Simulation summary

MACE-MPA-0 (machine-learned potential) run on Cu2NiO3 (100) surface [Pmmn], 3.9 Å film (remark: not the ground state) finished: surface energy per unit area = 0.91 J m-2
DFT-r2SCAN run on CoPtCu4 (11-20) surface [P-3m1], 7.8 Å film finished: surface energy per unit area = 1.87 J m-2
vdW-DF3-opt1 run on La2ZnSi (010) surface [P2_1/m], 10.3 Å film (remark: doubtful: it includes the strain energy of another functional's geometry) finished: surface energy per unit area = 1.14 J m-2
DFT-r2SCAN run on Ba2ThAg2Se5 (100) surface [C2/m], 6.3 Å film finished: surface energy per unit area = 0.56 J m-2